First-principles data

Formula & Symmetry & System & Theory & Remark & Surface energy [J/m²] \\
\hline
Pt2 W1 & Cmcm & (0 0 1) slab, film 4.5 angstroms in thickness & HSE03 & doubtful: it includes the strain energy of another functional's geometry & 2.10 \\
ordered Sc$_{0.75}$In$_{0.25}$N & I4/mmm & (1 0 0) slab, film 4.5 angstroms in thickness & PBEsol & - & 1.14 \\
Ba3CaMg & Cmcm & (010) surface, 12.1 Å film & r2SCAN+SOC & - & 0.29 \\
NiNbO4 & C2/m & (001) surface, 12.2 Å film & PBEsol & doubtful & 0.81 \\